First-principles data

r²SCAN+rVV10 predicts that Ge2SnCl4F4 (C2/m) has a volume of 21 Å³ per atom.
PET-OMAD-S (machine-learned potential) predicts that a neutral tin self-interstitial in LaSeSn (I4/mmm) (30-atom simulation cell, with respect to the elemental phases) has a formation energy of 0.7 eV.
GGA-PBEsol predicts that CsCuO (I4/mmm) has a bulk modulus of 27 GPa.
r²SCAN predicts that the (10-11) surface of Hf3N2 (R-3c) (4.6 Å film) has a mean distance to the nearest neighbour of 2.106 Å, a distance between the film's outermost nuclei of 3.554 Å and a shortest distance between two atoms of 2.059 Å.
r²SCAN gives sodium incorporated on the calcium sublattice (5-fold site) in Au2Ca4Ge (R-3m) (25% Na substitution) a lattice constant a of 5.022 Å, a lattice constant c of 24.81 Å, a mean distance from the doped site to its 5 nearest neighbours of 3.098 Å and a change in volume per atom of -3.092 %.
GGA-PBEsol gives AlLa12Lu2O4Y (Pmm2) a computed band gap of 0.0 eV.
HSE predicts that the (110) surface of Hf2Zr2NbN5 (I4mm) (9.0 Å film) (remark: doubtful) has a work function of 2.1 eV.
MS2 predicts that ordered Cd0.75Hg0.25Se0.75S0.25 (Amm2) has a formation energy of -0.5 eV per atom.
WC predicts that a BiCoLa3(1 0 0) slab (I4/mcm) (11.2 Å thin film) (remark: doubtful: it includes the strain energy of another functional's geometry) has a surface energy of 1.0 J/m².
r²SCAN predicts that a neutral hydrogen interstitial defect in Ir2La6NiPt (R3) (30-atom simulation cell, with respect to the elemental phases) has a formation energy of -0.7 eV.
HSE gives chlorine incorporated on the nitrogen sublattice (site 4 of 4) in C3N4Nb6Ta (Cm) (sublattice concentration 1/12) (remark: doubtful: it includes the strain energy of another functional's geometry) a substitution energy of 2.1 eV.
HISS predicts that sulfur incorporated on the phosphorus sublattice in In3PSb2 (P-3m1) (sublattice concentration 1/4) has a density of states within about 0.4 eV of the Fermi level of 0.376 states/eV per atom.